DFT results

Within HSE, CaZrIr2 (#123) (remark: doubtful) is found to have an electronic DOS in a window of about ±0.2 eV centered on the Fermi energy of 0.311 states/eV per atom and an average Fermi velocity of 6.251 10⁵ m/s.

Within PET-OMat-S (machine-learned potential), LuNi4Sn (#65) is found to have an E_form of -0.38 eV atom⁻¹.